{"formula": "Mg3Zr", "sg": "P-6m2", "xc": "HISS+SOC", "electronic density of states near the Fermi level (within about 0.2 eV) [states/eV per atom]": 0.577, "mean Fermi velocity ⟨vF⟩ [10⁵ m/s]": 4.291}
{"formula": "Hf2TiN2", "sg": "R-3m, #166", "case": "applied [0001]–[1-100] shear of +1.12%", "xc": "PBEsol", "remark": "doubtful: the average over energy may be far from the value at the Fermi level itself, and can even change the other way", "electronic density of states near the Fermi level (within about 0.2 eV) [states/eV per atom]": 0.527}
{"formula": "NbWAl", "sg": "Imma, #74", "xc": "r2SCAN+SOC", "electronic density of states near the Fermi level (within about 0.2 eV) [states/eV per atom]": 0.544}
{"formula": "Co2Si2Ge", "sg": "P-3m1", "case": "on the lattice of Co2Ga2Ge", "xc": "PBEsol", "electronic density of states near the Fermi level (within about 0.2 eV) [states/eV per atom]": 0.408, "direction-averaged Drude plasma frequency [eV]": 3.308, "basal-plane Drude plasma energy ħω_p [eV]": 3.637, "c-axis unscreened plasma energy [eV]": 2.523, "directionally averaged resistivity–mean free path product [10⁻¹⁶ Ω m²]": 18.62, "resistivity–mean free path product in the basal plane [10⁻¹⁶ Ω m²]": 16.02}
{"formula": "TiGaAs", "sg": "P4/nmm", "xc": "mBEEF", "electronic density of states near the Fermi level (within about 0.2 eV) [states/eV per atom]": 0.648}
{"formula": "TaMoInC", "sg": "P-3m1, #164", "xc": "HSE06", "electronic density of states near the Fermi level (within about 0.2 eV) [states/eV per atom]": 0.413}
{"formula": "YNiAuZn", "sg": "R3m, #160", "xc": "r2SCAN+SOC", "electronic density of states near the Fermi level (within about 0.2 eV) [states/eV per atom]": 0.531, "mean Fermi velocity ⟨vF⟩ [10⁵ m/s]": 5.383}
{"formula": "LaCuSb", "sg": "I41md", "case": "on the lattice of LaPtSb", "xc": "HSE06", "electronic density of states near the Fermi level (within about 0.2 eV) [states/eV per atom]": 0.515}